First-principles data

DFT (r2SCAN) gives a (100)-cut slab of Ga$_{2}$Ru$_{2}$La$_{2}$C (thickness: approx. 13 Å, indexing: ordered cell, substitution: Al for outermost Ga) a calculated band gap of 0.00 eV. PET-OMAD-S (machine-learned potential) predicts that In$_{3}$AuZr$_{4}$ [No. 123] has a K$_{0}$ of 102 GPa. DFT (PBEsol) gives MoAl$_{2}$O$_{6}$ [No. 136] (remark: without LO-TO splitting) a highest optical phonon frequency at Γ of 853 cm^-1. DFT (r2SCAN) predicts that a germanium-on-lithium substitution in ilmenite-type NbLiO$_{3}$ (1 of 8 replaced) has a calculated width of the largest electronic gap close to E$_{F}$ of 2.225 eV and a calculated electronic gap between occupied and empty levels of 0.000 eV. Experimentally, undoped NbLiO3 (R3c) has a band gap of 4.0 eV (approximate value).